Calculated properties

## a-In-Ga-O (cation ratio In:Ga = 1:1), In atom (with a share of the trapped electrons; neighbours O at 2.09, 2.11, 2.16 and 2.56 Å; nearest metal In at 2.79 Å; 4.7 Å from the defect) at interstitial H (charge -1; as a hydroxyl; nearest metals Ga at 2.6 Å, In at 2.7 Å, In at 2.9 Å, In at 2.9 Å and Ga at 2.9 Å)
LAK on r2SCAN geometries results
remark: such values missed their lab check, which had only other elements; a learned potential made the glass; metals trap two of the electrons, and in HSE06 such forms are almost never as stable as charge +1
indium-115 quadrupolar coupling C_Q: 138 MHz
asymmetry parameter η of the electric field gradient tensor: 0.57

## a-In-Zn-O (cation ratio In:Zn = 2:1), In atom (bonded to 5 O; to 6 O without the defect; 2.56 Å from the defect) at an O vacancy (charge 0; the missing O was bonded to 4 In; nearest metals In at 2.0 Å, In at 2.0 Å, In at 2.5 Å, In at 2.6 Å and In at 3.3 Å)
r2SCAN results
remark: such values missed their lab check, which had only other elements; a learned potential made the glass; it may ionize in a larger cell; includes a lasting rearrangement of the glass
indium-115 quadrupolar coupling C_Q: -152 MHz
asymmetry parameter η of the electric field gradient tensor: 0.82